DFT results

Compound & Symmetry & System & Method & Remark & Result \\
\hline
trigonal Nb$_8$CN$_3$ & P$\bar{3}$m1 & - & r²SCAN+SOC & - & DOS near E$_F$ (about ±0.4 eV) 0.414 states/eV per atom \\
hexagonal La$_3$FeAl$_3$Si$_2$(10$\bar{1}$0) surface & P$\bar{6}$2m & 6.1 Å film & PBEsol+SOC & doubtful: it includes the strain energy of another functional's geometry & surface energy 1.3 J/m² \\
orthorhombic BaIr$_2$Sn$_2$ & Cmme & - & SG4 & - & DOS near E$_F$ (about ±0.4 eV) 0.577 states/eV per atom \\
NiAs-type TiS & - & - & DFT-HSE06 & - & DOS near E$_F$ (about ±0.4 eV) 0.362 states/eV per atom \\